DFT results

| Crystal | Space group | Functional | Result |
|---|---|---|---|
| SrAuZn2Al | I4mm | r2SCAN | elastic constant (C11) 108 GPa; elastic constant (C12) 24.7 GPa; elastic constant (C13) 60.9 GPa; elastic constant (C33) 89.4 GPa; elastic constant (C44) 25.5 GPa; elastic constant (C66) 15.8 GPa |
| Hf3C2N | Immm | r2SCAN | elastic constant (C11) 531 GPa; elastic constant (C12) 111 GPa; elastic constant (C13) 134 GPa; elastic constant (C22) 562 GPa; elastic constant (C23) 111 GPa; elastic constant (C33) 527 GPa |